Computed values

CoPdO2 delafossite by hybrid DFT (HSE06) => density of states within about 0.2 eV of the Fermi level 0.077 states/eV per atom
Cu2ZnGeS3Te in Cm, +4.5% shear, axes [001] and [010] by DFT (LDA) => energy relative to the unstrained cell 4.769 meV/atom, shear stress 1.732 GPa
MgCdSn2Sb4 in I-4 by DFT (PBEsol) => volume 34.3 Å³/atom
Na2Mg2PAs in P4mm by DFT (r2SCAN) => electron effective mass 0.21 m_e
GeSi2 in P-3m1, -3% biaxial strain in the (0001) plane by DFT (LDA) => calculated smallest direct gap 1.324 eV
Ba4AgAs in P2/m by rVV10 => lowest optical phonon at the zone centre (negative if imaginary) 29.32 cm⁻¹
Be2Zn3Se5 in R3m by rev-vdW-DF2 => formation energy -0.70 eV/atom
cinnabar-type HgSe in P3121 by DFT (r2SCAN) => density 8.337 g/cm³, mean distance to the nearest neighbour 2.507 Å, lattice constant a 4.415 Å, lattice constant c 9.897 Å, mean distance from the Hg site to its 4 nearest neighbours 2.895 Å [experiment: HgSe (sphalerite, F-43m): density = 8.25 g/cm³]
Sc5SbP4 in Immm by hybrid DFT (HSE06) => calculated band gap 0.00 eV
Ba3Mg3AsP2H3 in R3 by hybrid DFT (HSE06) => lowest optical phonon at the zone centre (negative if imaginary) 69.23 cm⁻¹
Be2HgZnSe4 in Cm by hybrid DFT (HSE06) (remark: without LO-TO splitting) => highest zone-center phonon 520 cm-1
BeZn2SeTe2 in P3m1 by PBEsol+D3 => electron effective mass 0.13 m_e
Cd3HgS2Te2 in R3m by hybrid DFT (HSE06) => calculated band gap 0.49 eV
Ga5Al2As4Sb3 in R3m by GAM => calculated band gap 0.00 eV
AuLi in P213 by DFT (r2SCAN) => volume 15.3 Å³/atom
Zr2CuZn in P4/mmm by TPSS => formation energy -0.19 eV/atom